{"formula": "TaIrNi2", "sg": "P4/mmm", "xc": "GGA-PBEsol", "energy of formation [eV/atom]": -0.5}